Simulation summary

Q: What does r²SCAN+rVV10 give for the band of the bend of OH bonded to Si (the higher in wavenumber of 2 such; one mode per cell) at the reacting site before the step O-H* + HfCl4 → O-HfCl3* + HCl on amorphous SiO2 with a surface OH density of 4.1 nm⁻² (1.5 nm² supercell) (remark: one small patch, and a learned potential made the glass)?
A: The portion of the band attributable to the stated motion is 68 %.